{"compound": "SnHf2SiO8", "space_group": "P-1", "method": "PBE", "E_mix (ref. SnSi3O8 and SnHf3O8, both C2/m) [meV/atom]": 61.80, "hole effective mass mh* harmonically averaged over directions [m_0]": 2.068}